Calculated properties

| formula | case | theory | remark | core-level C 1s binding-energy shift (relative to C bonded to 3 H and C in gaseous Ti(C5Me5)(OMe)3) [eV] |
|---|---|---|---|---|
| α-cristobalite SiO2(101) slab with single (Q3) silanols at a coverage of 4.9 nm⁻² | C atom (in C12H21O5Ti; bonded to 3 H and C; C-C 1.51 Å; one of 4 alike) of the adsorbed product of the step O-Ti(C5Me5)(OMe)2* + O3 → O-Ti(OMe)2(C5Me5O3)* (earlier: Ti(C5Me5)(OMe)3 binds at O-H and loses OMe as MeOH), adsorption density 0.61 nm⁻² | HSE06 ΔSCF on r2SCAN+rVV10 geometries | not checked against measurements; the product may have lower forms | -0.09 |